Simulation summary

## amorphous In-Zn oxide (In:Zn = 1:2), Zn atom (bonded to 4 O at 1.96 to 1.99 Å) (the lower in coupling of 2 such), defect-free, quenched sample 1
r²SCAN results
remark: such values missed their lab check; a learned potential made the glass; the sign means little, as η is near 1
⁶⁷Zn C_Q: 13.1 MHz
electric field gradient asymmetry parameter: 0.98

## monoclinic HfO2 (P21/c), Y on Hf's site, charge +1, spin 1, about C1 symmetry, nucleus: O with 2 Hf at 2.14 to 2.17 Å and 1 Y at 2.36 Å, with the most spin
r2SCAN on HSE06 geometries results
remark: a lower, rearranged state exists; in a test radical the isotropic part was over 25% off the all-electron value
Fermi contact hyperfine coupling a_iso of ¹⁷O: -40.4 MHz
¹⁷O axial hyperfine parameter b with A∥ = a + 2b: -51.5 MHz

## p(2×2) asymmetric-dimer model of clean Si(100), one impact of a neutral 50 eV Ar atom, incident at 75° from the normal, on a line that passes 1.56 Å from Si at the top and 1.55 Å from Si 0.7 Å below the top, slab at 0 K
RPBE on r2SCAN geometries results
remark: not checked against measurements; one trajectory, not a mean; too near zero to tell its sign
net energy change of the relaxed slab plus any departed species at rest, relative to the pristine slab and the free projectile: 0.12 eV

## amorphous InGaZnO4, 24 Ga atoms, defect-free, quenched sample 6
r²SCAN results
remark: such values missed their lab check; a learned potential made the glass
mean absolute ⁷¹Ga NQCC (C_Q) over all Ga nuclei: 15.0 MHz
mean absolute ⁷¹Ga quadrupolar coupling constant C_Q over the 10 sites coordinated by 4 O atoms: 14.0 MHz
mean absolute ⁷¹Ga quadrupolar coupling constant C_Q over the 12 sites coordinated by 5 O atoms: 16.3 MHz